Computed values

## MgInSn (I4mm), 119Sn Mössbauer spectrum
r2SCAN meta-GGA results
isomer shift (IS) at the Sn site relative to CaSnO₃ or SnO₂: 2.66 mm/s
quadrupole splitting ΔE_Q of Sn: 0.41 mm/s
principal component of the electric field gradient at the tin site: -4.98 ×10²¹ V/m²
EFG asymmetry parameter η at the Sn site: 0.00

## Ni8ZnSn2 (Immm), 119Sn Mössbauer spectrum
r2SCAN meta-GGA results
isomer shift (IS) at the Sn site relative to CaSnO₃ or SnO₂: 1.52 mm/s
quadrupole splitting ΔE_Q of Sn: 0.88 mm/s
principal component of the electric field gradient at the tin site: -10.6 ×10²¹ V/m²
EFG asymmetry parameter η at the Sn site: 0.01

## monoclinic Ti₈AuSn₂ (#12), 119Sn Mössbauer resonance
r2SCAN meta-GGA results
isomer shift (IS) at the Sn site relative to CaSnO₃ or SnO₂: 1.60 mm/s
quadrupole splitting ΔE_Q of Sn: -0.30 mm/s
principal component of the electric field gradient at the tin site: 3.36 ×10²¹ V/m²
EFG asymmetry parameter η at the Sn site: 0.72

## rhombohedral Ag₂BiSnSe₄ (#160), 119Sn Mössbauer resonance
r2SCAN meta-GGA results
isomer shift (IS) at the Sn site relative to CaSnO₃ or SnO₂: 3.35 mm/s
quadrupole splitting ΔE_Q of Sn: -0.07 mm/s
principal component of the electric field gradient at the tin site: 0.90 ×10²¹ V/m²
EFG asymmetry parameter η at the Sn site: 0.00